fcc Ir(100) with a thin melt-quenched Al2O3 overlayer, layer of 51 atoms per nm², mean of 2 samples, 118 Å² surface cell; DFT-r2SCAN (remark: a learned potential made the layer); mean length of the Ir–Al bonds joining the added atoms to the substrate: 2.84 Å; mean length of the Ir–O bonds joining the added atoms to the substrate: 2.18 Å